Calculated properties

a polycrystalline C54 TiSi2 interconnect line with a 1 nm nonconducting liner, trench twice as deep as wide, 295 K, diffuse walls, grain length a third of the conductor's width by LAK + a Boltzmann-Landauer line model (remark: not checked against measurements; some of the line model's inputs missed their lab checks) → linear resistance (R per unit length) of the line in a 12 nm wide trench 3470 Ω/μm